crystal  space group  system  functional  remark  ⁶⁹Ga quadrupole coupling constant [MHz]  atomic spin population (Voronoi partitioning) [electrons]
beta-Ga2O3  C2/m  Ge on Ga's site next to Ti on Ga's site, charge +1, spin 1/2, on the Ga site with 4 O at a mean 1.84 Å and the Ga site with 6 O at a mean 2.00 Å, about C1 symmetry, nucleus: Ga with 4 O at 1.82 to 1.88 Å, 3.32 Å from the atom with the most spin  DD-PBE0 on HSE06 geometries  -  24.5  0.003
wurtzite GaN  P63mc  Be on Ga's site next to Fe on Ga's site, charge 0, spin 3, about C1 symmetry, nucleus: Ga with 4 N at 1.93 to 1.95 Å, 4.5 Å from the atom with the most spin  DD-PBE0 on HSE06 geometries  a state with opposed spins is lower; not HSE06's ground state  14.0  -0.005